{"compound": "Hg4SSe2Te", "space_group": "P4/mmm, tetragonal", "system": "keeping the Pb4SSe2Te lattice", "method": "HSE06", "calculated band gap E_g [eV]": 0.00}